Computed values

We ran HLE16 on Mn(Ga) in zinc-blende gallium(III) nitride (F-43m) (substituted fraction x = 1/16) and found that its total magnetization of the cell is 4 μ_B and its largest local spin magnetic moment μ_spin is 4.136 μ_B.